First-principles data

HfTiMo₂N₂ (space group Imma) / MVS / density of electronic states g(E) within roughly 0.4 eV on either side of the Fermi level 0.466 states/eV per atom
Ba₃SrAu₄ (space group Im3̄m), neutral interstitial nitrogen atom, calculated in a cell of 32 atoms / DFT (r2SCAN) / density of electronic states g(E) within roughly 0.4 eV on either side of the Fermi level 0.630 states/eV per atom
Pd4NiAlP (space group P4/mmm), neutral Ni vacancy, 28-atom cell / hybrid DFT (HSE06) / density of electronic states g(E) within roughly 0.4 eV on either side of the Fermi level 0.178 states/eV per atom
Ta₃NbS₈ (space group Immm) / hybrid DFT (HSE06) / density of electronic states g(E) within roughly 0.4 eV on either side of the Fermi level 0.389 states/eV per atom
BaPtPd₂Ga₄ (space group R3̄m) / SG4 / density of electronic states g(E) within roughly 0.4 eV on either side of the Fermi level 0.397 states/eV per atom
NbRh₃In₂ (space group P4/mmm) / TM / density of electronic states g(E) within roughly 0.4 eV on either side of the Fermi level 0.548 states/eV per atom
Ag₂CuSnTe₄ (space group I4̄2m), neutral interstitial hydrogen atom, calculated in a cell of 32 atoms / hybrid DFT (HSE06) / density of electronic states g(E) within roughly 0.4 eV on either side of the Fermi level 0.324 states/eV per atom
Pd₃In₇ (space group Im3̄m), tantalum dopant on an indium site (7-fold site), 1-in-28 replacement / DFT-LDA / density of electronic states g(E) within roughly 0.4 eV on either side of the Fermi level 0.309 states/eV per atom
FeCo₇ (space group Fm3̄m), nickel dopant on an iron site, 1-in-4 replacement / DFT (r2SCAN) / density of electronic states g(E) within roughly 0.4 eV on either side of the Fermi level 0.734 states/eV per atom / spin polarisation near the Fermi level -66.82 % / net magnetic moment of the simulation cell (spin only) 60.3 Bohr magnetons / highest spin magnetic moment among all atomic sites 2.932 Bohr magnetons
Cr (space group Pm-3n), Mn substituting for Cr (14-fold site), 1 in 32 / DFT (PBEsol) / density of electronic states g(E) within roughly 0.4 eV on either side of the Fermi level 0.862 states/eV per atom
La₂Rh₃Ni (space group R3̄m), cobalt dopant on a rhodium site, 1-in-12 replacement / DFT (r2SCAN) / density of electronic states g(E) within roughly 0.4 eV on either side of the Fermi level 0.644 states/eV per atom
Ni3C (space group R-3c), S substituting for C, 1 in 8 / DFT-LDA / density of electronic states g(E) within roughly 0.4 eV on either side of the Fermi level 0.625 states/eV per atom
D024 TiPt₃, calcium dopant on a platinum site (site 2 of 2), 1-in-24 replacement / HSE12 / density of electronic states g(E) within roughly 0.4 eV on either side of the Fermi level 0.239 states/eV per atom
TaRh2Ni (space group P4/mmm), neutral Rh vacancy, 32-atom cell / DFT (r2SCAN) / density of electronic states g(E) within roughly 0.4 eV on either side of the Fermi level 0.606 states/eV per atom
Ti₄AlC₃ (space group P6₃/mmc) / HISS / density of electronic states g(E) within roughly 0.4 eV on either side of the Fermi level 0.191 states/eV per atom
NbPd₉Ag₂ (space group P4/mmm), gold dopant on a palladium site (site 1 of 4), 1-in-18 replacement / DFT (PBEsol) / density of electronic states g(E) within roughly 0.4 eV on either side of the Fermi level 0.828 states/eV per atom
Ni₁₀Si₂SeS₃ (space group Amm2) / rev-vdW-DF2 / density of electronic states g(E) within roughly 0.4 eV on either side of the Fermi level 0.583 states/eV per atom / ΔH_mix relative to Ni₅SiSe₂ (I4/mmm) and Ni₅SiS₂ (I4/mmm) -0.588 meV/atom
Sr3MgO (space group Pm-3m), F substituting for O, 1 in 8 / rMGGAC / density of electronic states g(E) within roughly 0.4 eV on either side of the Fermi level 0.625 states/eV per atom
A15 Nb3Pt (space group Pm-3n) / BEEF-vdW / density of electronic states g(E) within roughly 0.4 eV on either side of the Fermi level 1.129 states/eV per atom
Zr₂V₃Ru (space group P6₃/mmc), hafnium dopant on a zirconium site, 1-in-12 replacement / BLYP / density of electronic states g(E) within roughly 0.4 eV on either side of the Fermi level 1.077 states/eV per atom
Mg₉InSn₂ (space group P4/mmm), neutral native tin interstitial, calculated in a cell of 24 atoms / r2SCAN+SOC (remark: doubtful) / density of electronic states g(E) within roughly 0.4 eV on either side of the Fermi level 0.347 states/eV per atom
Ba₂UCoO₆ (space group Fm3̄m), sulfur dopant on an oxygen site, 1-in-24 replacement / DFT (PBEsol) (remark: doubtful) / density of electronic states g(E) within roughly 0.4 eV on either side of the Fermi level 0.572 states/eV per atom / spin polarisation near the Fermi level -43.01 %
BaMgAu₂Zn₂ (space group C2/m) / hybrid DFT (HSE06) / density of electronic states g(E) within roughly 0.4 eV on either side of the Fermi level 0.388 states/eV per atom
NbIr (space group Pmma), magnesium dopant on a niobium site (site 2 of 2), 1-in-12 replacement / vdW-DF3-opt2 / density of electronic states g(E) within roughly 0.4 eV on either side of the Fermi level 0.746 states/eV per atom
AgTeSe4 (space group P2/c) / DFT (r2SCAN) / density of electronic states g(E) within roughly 0.4 eV on either side of the Fermi level 0.416 states/eV per atom
Cu9ZnGa2 (space group P4/mmm), neutral Cu vacancy (site 1 of 4), 48-atom cell / hybrid DFT (HSE06) / density of electronic states g(E) within roughly 0.4 eV on either side of the Fermi level 0.216 states/eV per atom
Zr₅Co₂Ga (space group I4/mcm), lithium dopant on a gallium site, 1-in-4 replacement / DFT (PBEsol) / density of electronic states g(E) within roughly 0.4 eV on either side of the Fermi level 1.169 states/eV per atom
WMo14Al (space group P4/mmm), neutral Mo vacancy (site 1 of 5), 32-atom cell / DFT (r2SCAN) / density of electronic states g(E) within roughly 0.4 eV on either side of the Fermi level 0.686 states/eV per atom
Hf₅Ta₂C₇ (space group C2/m), boron dopant on a carbon site (site 4 of 4), 1-in-21 replacement / DFT (PBEsol) / density of electronic states g(E) within roughly 0.4 eV on either side of the Fermi level 0.232 states/eV per atom
ZrTaSe₂Te₂ (space group P3̄m1) / HISS / density of electronic states g(E) within roughly 0.4 eV on either side of the Fermi level 0.313 states/eV per atom
vanadium(IV) selenide (space group P6₃/mmc) / DFT-LDA / density of electronic states g(E) within roughly 0.4 eV on either side of the Fermi level 0.688 states/eV per atom / spin polarisation near the Fermi level -5.62 % / highest spin magnetic moment among all atomic sites 0.608 Bohr magnetons
La2IrPt3Ga4 (space group P-4m2), neutral La vacancy, 30-atom cell / DFT (PBEsol) / density of electronic states g(E) within roughly 0.4 eV on either side of the Fermi level 0.544 states/eV per atom